First-principles data

Compound, Symmetry, Case, Method, Remark, Net spin moment of the cell [μB], Largest spin moment on one atom [μB]
GaAl4P4As, I-4, "neutral Ga-on-P antisite, 40-atom cell", DFT (LDA), "doubtful: the moment doesn't fit the electron count, so bands are partly filled on this k-mesh", 1.761, 0.214
Gd2O7V2, P-1, "neutral Gd monovacancy (v_Gd) (site 2 of 2), 44-atom simulation cell", mTASK, not the ground state, 54, 6.783